Computed values

At the r2SCAN+rVV10 level, Mg and Sn co-doped wurtzite GaN (8.33% and 8.33% of cation sites, respectively) (zero stress, single Ga40Mg4Sn4N48 SQS, homogeneous polarization switching via the nonpolar h-BN-like phase) shows a mean anion shift relative to the cation sublattice of 1.271 Å and an average effective charge carried by an anion during switching of -2.98 e.

According to r2SCAN+rVV10, polar Pca2₁ HfO2 with cation-site fractions of 9.38% Sc and 9.38% P (zero external stress, single Hf26Sc3P3O64 SQS cell, concerted ferroelectric switching by O migration across the cation layers via Pbcm) has a mean anion shift relative to the cation sublattice of 0.755 Å and an average effective charge carried by an anion during switching of -2.08 e.

According to r2SCAN+rVV10, Mg and Ti co-doped wurtzite AlN (16.7% and 16.7% of cation sites, respectively) ((0001) film with εxx = εyy = +3% in the film plane, one Al32Mg8Ti8N48 SQS supercell, all dipoles reversed together via the layered hexagonal structure) has a mean anion shift relative to the cation sublattice of 0.945 Å and an average effective charge carried by an anion during switching of -3.14 e.

According to r2SCAN+rVV10, In and Y co-doped wurtzite AlN (12.5% and 12.5% of cation sites, respectively) (zero stress, single Al36In6Y6N48 SQS, homogeneous polarization switching via the nonpolar h-BN-like phase) has a mean anion shift relative to the cation sublattice of 1.187 Å and an average effective charge carried by an anion during switching of -2.98 e.